Calculated properties

ScInN2, (110) film, about 9 Å thick ({100} on the underlying cubic axes) by r2SCAN meta-GGA → electron affinity 3.43 eV
Ti2NbN3 [I4/mmm], (001) surface, 12.8 Å film by DFT (PBEsol) → work function 3.27 eV
TiVO₄ [Cmmm], neutral Ti vacancy, supercell of 24 atoms by DFT (PBEsol) → average outward displacement of the defect's nearest neighbors 0.174 angstrom, maximum host-atom displacement Δr_max 0.232 angstrom
(110)-oriented MoGeSi surface [I4mm], slab thickness = 11.4 Å by DFT-LDA → mean NN distance 2.554 angstrom, slab thickness between the outermost nuclei 9.340 angstrom, shortest interatomic distance 2.485 angstrom
Ti₆Ir₇Al₁₆ [Fm3̄m] by DFT (PBE) (remark: doubtful) → N(E) within ~0.4 eV of E_F 0.465 states/eV per atom
SnGe₂S₃Se₃ [P31m] by PBE+D3(BJ) (remark: doubtful: the gap is so narrow that the bands may be inverted) → m_e* 0.30 m₀
PbSnSe₃ [P3m1], 2D sheet, 2-layer-thick film by r²SCAN+rVV10 → theoretical E_g 0.00 eV
Be₃HgS₂Se₂ [R3m] by DFT (PBEsol) → atomic volume 18.0 Å³ per atom
(112̄0)-oriented barium fluorogermanate surface [R3̄m], slab thickness = 11.2 Å by DFT (PBE) → E_vac − E_VBM 8.98 eV
(010)-oriented In₂AlPAs₂ surface [Cm], slab thickness = 8.3 Å by HSE06 hybrid DFT → electron affinity 3.68 eV
gallium monosulfide [P6₃mc], 2D sheet, 2-layer-thick film by DFT-LDA → electron affinity 3.98 eV
(112̄0)-oriented NiAgIn surface [P3m1], slab thickness = 8.9 Å by DFT-LDA → N(E) within ~0.2 eV of E_F 0.530 states/eV per atom